Computed values

antiparallel-stacked ZrSe₂ bilayer (interlayer sliding, AbC AcB → AbC BaC), compressed along the stacking direction at 1 GPa, stacking written bottom first, anions in caps by HSE06-D3(BJ) on r2SCAN+rVV10 geometries (remark: not checked against measurements) -> change in the electrostatic potential step (vacuum above minus below) -128.5 mV, switchable 2D polarization (half the magnitude of the change in the vertical dipole per area) 0.569 pC/m
a parallel bilayer of WSi2N4 on MoSi2N4 sliding from AbBcBbA BcCaCcB to AbBcBbA CaAbAaC stacking, sites lettered from the bottom, anions in capitals, strained to a common lattice by HSE06-D3(BJ) on r2SCAN+rVV10 geometries (remark: not checked against measurements) -> change in the electrostatic potential step (vacuum above minus below) -255.6 mV, switchable 2D polarization (half the magnitude of the change in the vertical dipole per area) 1.131 pC/m
bilayer of WSSe (S-W-Se from the bottom) on MoSe2 sliding from AbA BaB to AbA CbC stacking, registry given bottom first, anions in caps, strained to a shared lattice constant a by HSE06-D3(BJ) on r2SCAN+rVV10 geometries (remark: not checked against measurements) -> change in the electrostatic potential step (vacuum above minus below) -11.4 mV, switchable 2D polarization (half the magnitude of the change in the vertical dipole per area) 0.050 pC/m
an antiparallel bilayer of SnSe2 on HfSe2 sliding from AbC AcB to AbC BaC stacking, sites lettered from the bottom, anions in capitals, strained to a common lattice by HSE06-D3(BJ) on r2SCAN+rVV10 geometries (remark: not checked against measurements) -> change in the electrostatic potential step (vacuum above minus below) -70.8 mV, switchable 2D polarization (half the magnitude of the change in the vertical dipole per area) 0.313 pC/m
2L H-MoTe₂ (parallel, AbA BcB → AbA CaC sliding), compressed along the stacking direction at 0.5 GPa, stacking written bottom first, anions in caps by HSE06-D3(BJ) on r2SCAN+rVV10 geometries (remark: not checked against measurements) -> change in the electrostatic potential step (vacuum above minus below) 120.3 mV, switchable 2D polarization (half the magnitude of the change in the vertical dipole per area) 0.532 pC/m
an antiparallel bilayer of PtS2 sliding from AbC AcB to AbC BaC stacking, at +2% biaxial strain, sites lettered from the bottom, anions in capitals by HSE06-D3(BJ) on r2SCAN+rVV10 geometries (remark: not checked against measurements) -> change in the electrostatic potential step (vacuum above minus below) -194.9 mV, switchable 2D polarization (half the magnitude of the change in the vertical dipole per area) 0.863 pC/m
parallel WSe₂ bilayer whose stacking order changes from AbA BcB to AbA CaC as one layer slides over the other, compressed along the stacking direction at 1 GPa, stacking written bottom first, anions in caps by HSE06-D3(BJ) on r2SCAN+rVV10 geometries (remark: not checked against measurements) -> change in the electrostatic potential step (vacuum above minus below) 117.4 mV, switchable 2D polarization (half the magnitude of the change in the vertical dipole per area) 0.520 pC/m
antiparallel bilayer of SnS2 on H-MoTe2 sliding from AbA BaC to AbA CbA stacking, registry given bottom first, anions in caps, strained to a shared lattice constant a by optB86b-vdW (remark: not checked against measurements; rough, as the gap is nearly or fully closed) -> change in the electrostatic potential step (vacuum above minus below) -15.9 mV, switchable 2D polarization (half the magnitude of the change in the vertical dipole per area) 0.070 pC/m
antiparallel bilayer of HfS2 on H-MoTe2 sliding from AbA BaC to AbA CbA stacking, registry given bottom first, anions in caps, strained to a shared lattice constant a by rev-vdW-DF2 (remark: not checked against measurements; rough, as the gap is nearly or fully closed) -> change in the electrostatic potential step (vacuum above minus below) -31.3 mV, switchable 2D polarization (half the magnitude of the change in the vertical dipole per area) 0.139 pC/m